cubic LaSn3 (110)/cubic SiGe (110) stack by r2SCAN+rVV10 (remark: this method failed a lab check: work of separation) -> work of separation 1.60 J/m²
Nb (110)–TiB (210) (FeB type) interface by r2SCAN+rVV10 -> work of separation 4.44 J/m², work of adhesion (at most twice the metal's surface energy) 4.44 J/m², contact angle 38 degrees, spacing 1.79 Å